First-principles data

When a complex of a Hf-for-Al substitution and a Si-for-Al substitution (HfAl–SiAl) in theta-Al$_{2}$O$_{3}$ (C2/m) (charge -2, Cs symmetry, atom: the defect's Si, with 4 O as neighbours) is calculated with HSE06 at r²SCAN's lattice, the single-atom (Einstein) wavenumber (stiffest axis, with all other atoms held) is 530 cm-1.
We ran r²SCAN on a N-for-O substitution (NO) in ferroelectric orthorhombic HfO$_{2}$ (charge +1, at a 3-fold site of O, C1 symmetry, atom: the defect's N, with 1 O and 4 Hf as neighbours) and found that its single-atom (Einstein) wavenumber (stiffest axis, with all other atoms held) is 686 cm-1, its single-atom (Einstein) wavenumber (middle axis, with all other atoms held) is 549 cm-1 and its single-atom (Einstein) wavenumber (softest axis, with all other atoms held) is 433 cm-1.
When a complex of a S-for-C substitution and a Sc-for-Si substitution (SC–ScSi) in 4H-SiC (4H polytype, charge +1, C3v symmetry, atom: the defect's S, with 3 Si and 1 Sc as neighbours) is calculated with HSE06 at r²SCAN's lattice, the single-atom (Einstein) wavenumber (stiffest axis, with all other atoms held) is 407 cm-1.
When a complex of an Al-for-Ge substitution and an interstitial H atom (Al$_{\mathrm{Ge}}$–H$_{\mathrm{i}}$) in argutite (GeO$_{2}$) (charge 0, C1 symmetry, atom: the defect's Al, with 6 O as neighbours) is calculated with r²SCAN, the single-atom (Einstein) wavenumber (stiffest axis, with all other atoms held) is 528 cm-1, the single-atom (Einstein) wavenumber (middle axis, with all other atoms held) is 431 cm-1 and the single-atom (Einstein) wavenumber (softest axis, with all other atoms held) is 397 cm-1.